First-principles data

hafnium oxide [Pca2_1], N_{O}–Sr_{Hf} complex, charge +1, at a 3-fold site of O, C1 symmetry, atom: the defect's N, with 2 O, 2 Hf and 1 Sr as neighbours; r2SCAN (remark: the structure may be metastable in r2SCAN); single-atom spring constant k_max along the stiffest direction with all other atoms clamped 33.8 eV/Å²; on-site IFC (intermediate axis, other atoms fixed) 17.3 eV/Å²; on-site IFC (softest axis, other atoms fixed) 15.1 eV/Å²
gaseous MnCp, name: (cyclopentadienyl)manganese; binary-encounter-Bethe (BEB) theory on G0W0 levels//ωB97X-D3(BJ) (remark: not checked against measurements); Maxwellian-averaged ionization rate coefficient at an electron temperature of 2 eV 1.2e-15 m³/s; Maxwellian-averaged ionization rate coefficient at an electron temperature of 3 eV 6.5e-15 m³/s; Maxwellian-averaged ionization rate coefficient at an electron temperature of 5 eV 3e-14 m³/s; Maxwellian-averaged ionization rate coefficient at an electron temperature of 10 eV 1.3e-13 m³/s
hydrogen-passivated Ge(100)-2×1 surface with one hydrogen atom on each dimer atom, etch step (*Ge)2(*GeH)GeH + Br(g) → (*Ge)2(*GeH)Ge• + HBr(g) (Br• taking H), 1.28 nm² slab model; rev-vdW-DF2//r2SCAN+rVV10 (remark: r2SCAN+rVV10 missed its lab check on barriers; no saddle was found; semilocal DFT tends to lower or remove radicals' barriers; the barrier from the intact adsorbed state is unknown; the path is probably at a poor site); overall activation energy (maximum energy rise from any state to any later state, desorption included) 0.29 eV
wurtzite AlN(0001) thin film sandwiched between TiC(110) electrodes under short-circuit conditions, t = 8 cation layers, B1 TiC strain-matched to the film, single-domain state; RPBE on r2SCAN+rVV10 geometries (remark: the same calculation in HSE06 missed its lab check; an electrode reconstructed; an interface reacted); electron barrier height for polarization directed away from the interface 2.30 eV; Schottky barrier for electrons Φ_Bn (P toward the contact) 1.90 eV; p-type SBH (polarization away from the interface) 2.03 eV; E_F − E_V at the interface that the polarisation points towards 2.42 eV
am-In2O3, O atom (bonded to 4 In; 2.88 Å from the defect) at an O vacancy (charge +2; the missing O was bonded to 3 In; nearest metals In at 2.1 Å, In at 2.2 Å, In at 2.4 Å, In at 2.8 Å and In at 3.3 Å); LAK on r2SCAN geometries (remark: such values missed their lab check; a learned potential made the glass); electric quadrupole coupling constant C_Q of the O-17 nucleus 2.39 MHz
clean Pd(111), O atom (bonded to C; O-C 1.14 Å; one of 3 alike) of intact adsorbed Mo(CO)6, at a coverage of 0.95/nm²; PBEsol ΔSCF on r2SCAN+rVV10 geometries (remark: its lab check passed, but had no case like this; at best metastable, as a reacted form is lower; a charge-transfer final state, so the main line may lie higher); O 1s binding energy (referenced to the Fermi level, calibrated to one measured line) 532.39 eV
wurtzite Al0.75Sc0.25N with O on 6.25% of the anion sites and compensating vacancies on 2.08% of the cation sites, (0001) film at -2% biaxial strain, one quasi-random Al35Sc12N45O3 cell, lowest unconstrained path found for polarization reversal in 48 formula units; PBEsol (remark: not checked against measurements); energy barrier for polarization reversal 73.0 meV per formula unit
4H-silicon carbide, Si_{C}–F_{i} complex, global-minimum configuration found for each charge state; HSE06 (remark: not checked against measurements); minimum eigenvalue of the elastic dipole tensor P(q = -1), electron chemical potential at the VBM (positive for a defect that expands the host) 30.9 eV; P_2 (principal elastic dipole components ordered P_1 ≤ P_2 ≤ P_3, positive = expansive), q = -1, E_F = E_VBM 32.8 eV; largest principal value of the elastic dipole tensor in charge state -1 with the Fermi level at the VBM (positive for lattice expansion) 39.1 eV
surface reaction AlI3* → AlI2* + I* over NiAl(110) (Al/Ni termination) at an acac coverage of 2.4 per nm², 1.64 nm² cell, acac: acetylacetonate; RPBE//rev-vdW-DF2 (remark: the saddle has no imaginary mode on a rigid slab; DFT didn't follow the whole path); energy of the activated complex relative to the reactant in the gas phase 0.70 eV
a-In-Zn-O (cation ratio In:Zn = 1:2), O atom (bonded to 2 In and 2 Zn; to 2 In and 1 Zn without the defect; 3.24 Å from the defect) at interstitial H (charge -1; as a hydroxyl; nearest metals Zn at 2.5 Å, Zn at 2.7 Å, In at 2.8 Å, Zn at 2.8 Å and In at 3.1 Å); r2SCAN (remark: not checked against measurements; a learned potential made the glass; it may ionize in a larger cell; metals trap two of the electrons, and in HSE06 such forms are almost never as stable as charge +1; includes a lasting rearrangement of the glass; without the cell's charged background, about 0.2 eV higher per unit of positive charge; with the core hole its sign may differ); initial-state O 1s core-level shift (CLS) from the mean O binding energy in the defect-free film -0.15 eV; O 1s binding energy shift in the initial-state approximation, relative to the same atom without the defect 0.10 eV
Si–Si hydrolysis of SiH2F-SiH3 (silicon cluster model, aqueous, NH3-assisted), 3 extra explicit H2O, [etchant] = 1 M, associative pathway; ωB97M-V/C-PCM//B3LYP-D4 (remark: this method missed its lab check); Δ‡G at 25 °C (greatest increase from the reactants or any preceding local minimum) 43.8 kJ mol⁻¹; log10 of the Eyring rate constant per bond (s⁻¹) at 25 °C and 1 M etchant 5.1
bcc W Σ13(431)[-111] symmetric tilt GB with Si solute, occupying W lattice sites, 0.98 solutes per nm²; PBEsol+SOC + Landauer transport (remark: the same calculation in r2SCAN missed its lab check on pure metals' clean boundaries; the functionals differ widely on the added resistance; may not be converged); increase in resistance-area product over the clean boundary 0.060 fΩ m²; AR 1.61 fΩ m²; 1 − T̄ (T̄ = mean electron transmission probability) 55.2 %; area-normalized Landauer conductance 0.3439 ×10¹⁵ S/m²
am-Ga2O3, Ga atom (bonded to 4 O; 3.25 Å from the defect) at an O vacancy (charge +2; the missing O was bonded to 3 Ga; nearest metals Ga at 1.6 Å, Ga at 2.5 Å, Ga at 2.7 Å, Ga at 3.2 Å and Ga at 3.3 Å); HSE06 on r2SCAN geometries (remark: such values missed their lab check; a learned potential made the glass); ⁷¹Ga C_Q 11.8 MHz
solid Cr(C6H5F)(CO)3 (C6H5F has SMILES Fc1ccccc1), crystal of discrete molecules packed in P21/c, 4 f.u. in the primitive cell; rev-vdW-DF2; volumetric mass density 1.781 g/cc; unique-axis length 10.992 angstrom; lowest zone-centre optical phonon wavenumber 23 cm⁻¹
H interstitial close to the Si(001)/Si4O5N2 interface, 0.0 Å inside a-Si4O5N2 from interface 1, Si coordination number 1 (q = +1) and 1 (q = -1); HISS (remark: one site in one model; shallow levels aren't counted; includes a wider rearrangement of the stack; its rebonding leaves an atom further out short of a bond); stable defect charge at E_F − E_V = 0, with E_V that of Si 1 e; equilibrium charge state at E_F = E_C in Si -1 e
2H-WS2 [P63/mmc], vacancy of W, net spin 2 μB at charge -2 and 1 μB at charge -3; DD-r2SCAN (remark: the spin is unsure; an unsure charge correction); mass-weighted atomic displacement between the relaxed -2 and -3 charge states 1.38 amu^½ Å; max. atomic displacement, -2/-3 0.05 angstrom
diffusion of the interstitial H along the coincidence interface of C54 TiSi2(001) with Ti-terminated TiN(111), 7 surface cells matched to 19, twisted by 4.2°, TiN under -3.1% and -3.6% strain, shortest axis taken as a and longest as c; r2SCAN (remark: this method missed its lab check; an idealized interface; the host has moments that may be an artifact; not relaxed in its magnetic state; the interface was relaxed in a higher electronic state); energy change on moving the defect from bulk TiSi2 to the boundary (negative if energetically favourable) -1.10 eV
siloxane-bridged α-quartz SiO2(0001), bare, Hf atom (in C9H24HfN3; bonded to 3 N, and to O of the surface) of the adsorbed product of the step Hf(NEtMe)4 → Hf(NEtMe)3* + NEtMe*, at a coverage of 0.70/nm²; HSE06 ΔSCF on r2SCAN+rVV10 geometries (remark: not checked against measurements; the product may have lower forms; less sure for a transition metal in a compound); ΔE_B(Hf 4f7/2) relative to Hf with 4 N nearest neighbors in gas-phase Hf(NEtMe)4 0.55 eV
Zn on Hf's site near the interface of amorphous HfO2 on amorphous In3GaZn2O8, 5.4 Å into the amorphous HfO2 from interface 1, at a site bonded to 6 O; TASK (remark: one site in one model; shallow levels aren't counted); preferred charge state for a Fermi level at the valence band top of amorphous In3GaZn2O8 0.00 e; equilibrium charge state at E_F = E_C in a-In3GaZn2O8 -2 e
MgZnO2 [Pmc2_1], point defect W_{Zn}, ordered alloy; HSE06; shortest W–O separation, defect charge +4 1.81 angstrom; tungsten displacement from the lattice site in the +4 charge state 0.25 angstrom; shortest W–O separation, defect charge +3 1.84 angstrom; tungsten displacement from the lattice site in the +3 charge state 0.31 angstrom; shortest W–O separation, defect charge +2 1.93 angstrom; tungsten displacement from the lattice site in the +2 charge state 0.33 angstrom
regular Si-Si bond with added H and F near the interface of SiO2 on Si0.75Ge0.25(001) strained to Si, at a depth of 1.6 Å in the Si0.75Ge0.25 from interface 1; TASK (remark: one site in one model; one charge is only metastable; the passivant doesn't stay bonded at the defect; the defect moves or rebonds away from this site; the same calculation in HSE06 missed its lab check); (+2/+1) charge transition level above the VBM of Si0.75Ge0.25 -1.29 eV
HfO2 + 6.25 at.% In (cation basis), orthorhombic Pbca, antipolar, with 1.56% of O sites empty to balance the dopant charge, film constrained in plane to the (001) net of the polar phase, biaxially strained by -2%, own lowest-energy orientation, alloy modeled by one Hf30In2O63 SQS; r2SCAN+rVV10 (remark: not checked against measurements); energy relative to the polar orthorhombic Pca2_1 film -45.0 meV per formula unit
Si(111) covered by 1 ML H (one per top Si atom), etch step (*Si)SiHF2 + H(g) → *Si• + SiH2F2(g) (H• breaking the last Si-Si back bond), A = 1.15 nm² per surface cell; rev-vdW-DF2//r2SCAN+rVV10 (remark: r2SCAN+rVV10 missed its lab check on barriers; no saddle was found; semilocal DFT tends to lower or remove radicals' barriers); overall energy barrier, desorption included (largest energy rise from any state to any later state) 0.20 eV
amorphous 5:1:6 indium-gallium-zinc oxide, In atom (bonded to 5 O; 3.44 Å from the defect) at interstitial H (charge +1; as a hydroxyl; nearest metals Zn at 2.4 Å, Ga at 2.6 Å, Zn at 2.6 Å, Zn at 2.7 Å and In at 2.8 Å); r2SCAN (remark: not checked against measurements; a learned potential made the glass; without the cell's charged background, about 0.2 eV higher per unit of positive charge; with the core hole its sign may differ); initial-state In 1s core-level shift (CLS) from the mean In binding energy in the defect-free film 0.01 eV; In 1s binding energy shift in the initial-state approximation, relative to the same atom without the defect 0.04 eV